Within PBEsol+DMFT, trigonal Y-Pd-Zn-Ga compound YPd₂ZnGa₂ in P3̄m1 is found to have a largest lasting moment of a d shell in the paramagnet of 0.000 μB, a largest instantaneous moment of a d shell of 0.707 μB and a mass enhancement of the quasiparticles of 1.007.
orthorhombic Ca-Zn-Ni compound Ca₂ZnNi₂ in Immm was studied in HSE, where its density of states within about 0.2 eV of the Fermi level equals 0.383 states/eV per atom.
Within GGA-PBEsol, orthorhombic Au-Ag-Sn compound Au₄AgSn₃ in Pmm2 ([001] axis strained by +2%, remaining dimensions unchanged) is found to have a lowest optical phonon at the zone centre (negative if imaginary) of 25.82 cm⁻¹.
Within r²SCAN, YCu4Zn2 in I4/mmm is found to have a density of states within about 0.4 eV of the Fermi level of 0.405 states/eV per atom.
rhombohedral Be₅STe₄ in R3m (biaxial ε∥ = -1%, (101̄0) plane) was studied in HSEsol, where its calculated band gap equals 2.20 eV.
SrPtGa3 in I4mm (at 5 GPa) was studied in r²SCAN, where its density of states within about 0.2 eV of the Fermi level equals 0.364 states/eV per atom.
Within GGA-PBEsol, Mg2NiCu3 in R-3m is found to have a bulk modulus of 113 GPa.
orthorhombic cesium lithium bismuth antimonide (Cs₂Li₄BiSb) in Pmm2 was studied in PBEsol+D3(BJ)+SOC, where its volume equals 29.2 Å³ per atom.
Within optB86b-vdW, MgRhCuGa in Pmmm is found to have a volume of 14.0 Å³ per atom.
BaSrAu2Ga2Sn4 in Amm2 was studied in PET-OMat-S (machine-learned potential), where its formation energy equals -0.53 eV per atom.
tetragonal Sr-Cd-Ga compound SrCd₃Ga in I4mm was studied in r²SCAN+D3(BJ), where its calculated band gap equals 0.00 eV.
Within SevenNet-l3i5 (machine-learned potential), trigonal calcium yttrium telluride (CaY₂Te₃) in P3̄m1 is found to have a volume of 30.6 Å³ per atom.